DFT results

LDA gives ordered In0.5Al0.5N in P3m1, trigonal (+0.75% uniaxial strain along [0001]) a calculated bandgap energy of 0.95 eV. In the lab, In0.5Al0.5N (alloy, wurtzite, P63mc) shows an optical gap of 2.56 eV (film, sputtered on sapphire, degenerate n-type 10^20-10^21 cm-3, Burstein-Moss shifted).
PET-OMat-S+D3(BJ) (machine-learned potential) gives ordered In0.75Ga0.25Te0.25Se0.75 in P3m1, trigonal a ΔE_f of -0.42 eV per atom.
PBE+SOC predicts that a 2D slab of NbSe4W has a DOS within ~0.2 eV of E_F of 0.583 states/eV per atom.
HSE06@PBE gives CGe3Si3Sn in Cm, monoclinic (-1.5% biaxial strain in the (001) plane) a calculated minimum direct energy gap of 0.596 eV.
vdW-DF predicts that tetragonal O2Zr has a calculated minimum direct energy gap of 4.015 eV. Experimentally, O2Zr (tetragonal, P42/nmc) has a smallest direct gap of 5.87 eV (film, nanostructure, 5 nm layers in Al2O3 nanolaminate, Al2O3 absorption subtracted, optical transmission and reflection).
AM05 gives Cu5PdSn2 in Pm, monoclinic (+0.5% uniaxial strain along [100]) a calculated bandgap energy of 0.00 eV.
PBE+U gives CsLiCrO4 in F-43m a lowest optical phonon frequency at Γ (imaginary shown as negative) of -42.31 cm⁻¹.
PBEsol predicts that a 2D slab of ordered TiCl1.5Br1.5 (+1% biaxial strain in its plane) (remark: doubtful) has an E_vac − E_VBM of 5.07 eV.